## Ti2Au8Al (#71)
r²SCAN results
reflection dip wavelength λ_dip: 570 nm
R at the reflectance dip: 50 %